Calculated properties

Calculations on a Zn atom (bonded to 4 O at 1.86 to 2.17 Å) in reduced-density amorphous InGaZnO$_{4}$ (ρ = 5.24 g cm⁻³) (undefected host, quenched structure no. 2) with r2SCAN (remark: such values missed their lab check; a learned potential made the glass) yield a ⁶⁷Zn quadrupole coupling C_Q (eQV_zz/h) of -38.7 MHz and an electric-field-gradient (EFG) asymmetry η of 0.36.